DFT results

At the r2SCAN level, a dilute Sb solute in YNi12B6 (R-3m) (remark: it replaces Y) shows a ΔH_sol at saturation of 2.28 eV and a volume change of 2.4 Å³ per solute atom.

According to r²SCAN+rVV10 with HSE06 band edges, chlorine substituting for sulfur (ClS) in Cs3AsS4 (#62) (site 4c at 0.21 0.25 0.75) has a zero-phonon line energy E_ZPL for capture of an electron by the defect with charge +1 of 2.00 eV, a d_FC (electron capture, initial charge state +1) of 1.17 eV, a mean phonon energy of the q → q − 1 electron-capture transition with q = +1 of 32 meV, a lower-bound Huang-Rhys factor for capture of an electron by the defect with charge +1 of 36.8, a classical barrier for electron capture by multiphonon emission at a center of charge +1 of 0.15 eV and a PL band maximum ħω_max for radiative capture of a CBM electron in charge state +1 of 0.83 eV.

According to r²SCAN with HSE06 band edges, S vacancy in SrSnS3 (Pnma) (site 4c at 0.35 0.25 0.5) has an unpaired-spin count for q = +2 of 0.00, an unpaired-spin count for q = +1 of 1 and an unpaired-spin count for q = 0 of 0.00.

At the HSE06 level, the bismuth vacancy (VBi) in Ba2MgBi2 (#36) (site 4a at 0 0.44 0.79) shows a double donor level (+2/+1) above E_v of 0.41 eV, a double donor level (+2/+1) below E_c of 0.54 eV, a donor level (+1/0) above E_v of 0.95 eV and a donor level (+1/0) below E_c of 0.00 eV.

According to r2SCAN, ScAuAl4Ge2(0001) (#166) (Al-terminated, with Au beneath) has an E_vac − E_F of 4.18 eV.

According to r2SCAN, the carbon–hydrogen complex (C(O)–H(i)) in monoclinic HfO2 (#14) has a transition level (+3/+1) above E_v of 1.72 eV, a transition level (+1/-1) above E_v of 2.07 eV and a transition level (-1/-3) above E_v of 4.29 eV.

According to HSE06, Zn2SnGeN4(120) (#31) (ZnN-terminated, with Sn, N and ZnN beneath, from the bulk band edges) has an ionization energy of 5.61 eV.

According to r2SCAN, a disordered solid solution of MoC0.233P0.767 (#187) has a mixing energy of 120.8 meV/atom, an Ω (regular solution model) of 1.351 eV per shared site, a volumetric mass density of 7.54 g/cc and an excess volume over the linear Vegard interpolation between end members of 0.8 %.